Simulation summary

[PET-OMat-S+D3(BJ) (machine-learned potential)] MgHgZn2Te4 in I-42m: elastic constant C44 = 23.35 GPa, highest zone-centre vibration of the computed cell = 277.9 cm⁻¹, Poisson's ratio (Hill average) = 0.327, longitudinal speed of sound in a polycrystal = 3.351 km/s, transverse speed of sound in a polycrystal = 1.698 km/s, elastic Debye temperature = 180.4 K
[SevenNet-0 (machine-learned potential)] trigonal La3Te2S in #164: elastic constant C44 = 33.14 GPa, Poisson's ratio (Hill average) = 0.364, longitudinal speed of sound in a polycrystal = 3.622 km/s, transverse speed of sound in a polycrystal = 1.676 km/s, elastic Debye temperature = 179.0 K
[rVV10] trigonal Mn2GeI6 in #162 (remark: not the ground state): elastic constant C44 = 6.88 GPa, largest spin moment on one atom = 4.517 μB, Poisson's ratio (Hill average) = 0.287
[Stillinger-Weber (force field)] rhombohedral ZnCd4S5 in #160: elastic constant C44 = 36.78 GPa, Poisson's ratio (Hill average) = 0.251, longitudinal speed of sound in a polycrystal = 5.103 km/s, transverse speed of sound in a polycrystal = 2.942 km/s, elastic Debye temperature = 338.6 K
[SevenNet-0 (machine-learned potential)] tetragonal Sn2SiGeO8 in #119: elastic constant C44 = 67.22 GPa, Poisson's ratio (Hill average) = 0.315, longitudinal speed of sound in a polycrystal = 7.159 km/s, transverse speed of sound in a polycrystal = 3.723 km/s, elastic Debye temperature = 549.4 K
[PET-MAD-S 1.6 (machine-learned potential)] tetragonal Pt8Hf in #139: elastic constant C44 = 100.8 GPa, Poisson's ratio (Hill average) = 0.329, longitudinal speed of sound in a polycrystal = 4.012 km/s, transverse speed of sound in a polycrystal = 2.025 km/s, elastic Debye temperature = 270.0 K
[MACE-MPA-0 (machine-learned potential)] Ca2Co4Ge3P in P4mm: elastic constant C44 = 65.29 GPa, Poisson's ratio (Hill average) = 0.263
[r2SCAN] Zr3ScCo8Al4 in Pm-3m: elastic constant C44 = 83.78 GPa, largest spin moment on one atom = 0.902 μB, energy of mixing from ZrCo2Al and ScCo2Al in the Pm-3m structure = -23.55 meV/atom, Poisson's ratio (Hill average) = 0.272, longitudinal speed of sound in a polycrystal = 6.159 km/s, transverse speed of sound in a polycrystal = 3.449 km/s
[EAM (force field)] tetragonal Ag4Ni4Mg in #139: elastic constant C44 = 52.99 GPa, highest zone-centre vibration of the computed cell = 335.6 cm⁻¹, Poisson's ratio (Hill average) = 0.358, longitudinal speed of sound in a polycrystal = 4.371 km/s, transverse speed of sound in a polycrystal = 2.057 km/s, elastic Debye temperature = 277.2 K
[r2SCAN] tetragonal GaCoFe in #107 (remark: doubtful): elastic constant C44 = 96.00 GPa, Poisson's ratio (Hill average) = 0.311, longitudinal speed of sound in a polycrystal = 5.315 km/s, transverse speed of sound in a polycrystal = 2.782 km/s, elastic Debye temperature = 402.9 K
[MACE-MPA-0 (machine-learned potential)] BaLaBi in I4/mmm: elastic constant C44 = 13.25 GPa, Poisson's ratio (Hill average) = 0.260, longitudinal speed of sound in a polycrystal = 2.629 km/s, transverse speed of sound in a polycrystal = 1.498 km/s, elastic Debye temperature = 145.1 K
[PBEsol] SrZnSb2 in I4/mmm: elastic constant C44 = 18.55 GPa, Poisson's ratio (Hill average) = 0.264, longitudinal speed of sound in a polycrystal = 3.485 km/s, transverse speed of sound in a polycrystal = 1.975 km/s, elastic Debye temperature = 218.9 K
[PET-OMat-S (machine-learned potential)] Hf3P in I-4: elastic constant C44 = 67.64 GPa, Poisson's ratio (Hill average) = 0.274
[EAM (force field)] CoPtCu4 in P-3m1: elastic constant C44 = 40.32 GPa, Poisson's ratio (Hill average) = 0.349, longitudinal speed of sound in a polycrystal = 4.123 km/s, transverse speed of sound in a polycrystal = 1.987 km/s, elastic Debye temperature = 289.9 K
[MACE-MPA-0 (machine-learned potential)] La2FeGaC in P4/mmm: elastic constant C44 = 27.11 GPa, Poisson's ratio (Hill average) = 0.316, longitudinal speed of sound in a polycrystal = 4.198 km/s, transverse speed of sound in a polycrystal = 2.178 km/s, elastic Debye temperature = 262.9 K
[PET-OMat-S (machine-learned potential)] tetragonal Pt4CoFe3 in #123: elastic constant C44 = 107.4 GPa, Poisson's ratio (Hill average) = 0.289, longitudinal speed of sound in a polycrystal = 4.439 km/s, transverse speed of sound in a polycrystal = 2.417 km/s, elastic Debye temperature = 334.3 K